Formula & Symmetry & Case & Method & Result \\
\hline
GeO$_{7}$SnY$_{2}$ & Cm & - & r2SCAN & computed band gap 4.07 eV \\
C$_{16}$H$_{22}$N$_{2}$O$_{4}$S & P1 & 2 GPa & HSE06+D3(BJ) & computed band gap 2.10 eV \\
As$_{4}$Fe$_{6}$Mg & P-6m2 & - & PET-OMat-S (machine-learned potential) & bulk modulus 162 GPa \\
LaCo12B6 & R-3m & - & PBEsol & bulk modulus 235 GPa \\